Computed values

compound & space group & case & theory & remark & result \\
\hline
Ga2SeS & - & 2D form, +1% biaxial strain in its plane & HSE06@PBE & - & ionization potential 6.43 eV \\
cerium monoxide & R3m & - & MACE-MPA-0 (machine-learned potential) & not the ground state; doubtful & volume 20.0 Å³ per atom \\
FeCo3 & Pmmm & - & PBEsol & - & volume 10.6 Å³ per atom \\
BTaC2 & P3m1 & - & PBE & - & volume 10.4 Å³ per atom \\
Th2N2BrCl & P21/m & -1.5% biaxial strain in the (001) plane & r2SCAN & - & lattice constant a 7.245 Å; lattice constant b 4.033 Å; lattice constant c 8.273 Å; density 8.345 g/cm³; mean distance to the nearest neighbour 2.630 Å; shortest distance from Br to its first shell of neighbours 3.282 Å \\
Pb4Ga & I4/mmm & - & PBE & doubtful: the k-mesh, or the interpolation on it, may be too coarse & density of states within about 0.2 eV of the Fermi level 0.462 states/eV per atom \\
bismuth monosulfide & Fm-3m & - & PBEsol & - & computed band gap 0.00 eV \\
W3Ni & Pm-3m & - & r2SCAN & - & density of states within about 0.2 eV of the Fermi level 0.751 states/eV per atom \\
IrRhAl & P3m1 & - & MACE-MPA-0 (machine-learned potential) & - & formation energy -0.47 eV per atom \\
In2GaAs3 & P63mc & -1% biaxial strain in the (0001) plane & PBEsol+D3(BJ) & - & energy relative to the unstrained cell 2.410 meV/atom; mean in-plane stress, positive in tension -1.381 GPa \\
Rb3Na2Br5 & I4/mmm & - & PBE+D3(BJ) & - & computed band gap 3.74 eV \\
TiTaNb4N6 & P3m1 & - & PBE & - & lattice constant a 2.951 Å; lattice constant c 17.11 Å; density 8.804 g/cm³; mean distance to the nearest neighbour 2.216 Å \\